DFT results

When Mn2IrN (P-6m2) is calculated with SevenNet-0 (machine-learned potential), the bulk modulus is 303 GPa.

When Ge3As2Sb (C2/m) is calculated with optPBE-vdW, the volume is 26.6 Å³ per atom.

When ordered Cd0.8Mg0.2Se0.1S0.1Te0.8 (P1) (pressure: 6 GPa) is calculated with DFT (r2SCAN), the electron effective mass is 0.14 electron masses.

When LaCu2AsP (Cmmm) is calculated with PET-OMat-S (machine-learned potential), the bulk modulus is 89 GPa.